Computed values

| compound | space group | system | method | result |
|---|---|---|---|---|
| antiperovskite Fe3GaC | - | ferromagnetic configuration | DFT (PBEsol) | a-axis lattice constant 3.719 Å; crystallographic density Dx 8.046 g cm⁻³; ⟨dNN⟩ 2.014 Å |
| monoclinic Sb2As2Se3Te3 | Pm | ε_[100] = -1.2%, uniaxial | PBE+D3(BJ) | a-axis lattice constant 11.28 Å; b lattice parameter 3.997 Å; length of lattice vector c 12.22 Å; crystallographic density Dx 6.106 g cm⁻³; ⟨dNN⟩ 2.679 Å; minimum first-shell coordination distance d_min of Te 2.629 Å |